Calculated properties

B diffusion along the Σ3 (110) twist grain boundary in bcc Mo by DFT (r2SCAN) (remark: this method missed its lab check) => segregation energy referenced to the solute's lowest-energy site in bulk Mo (negative values favor segregation) -1.27 eV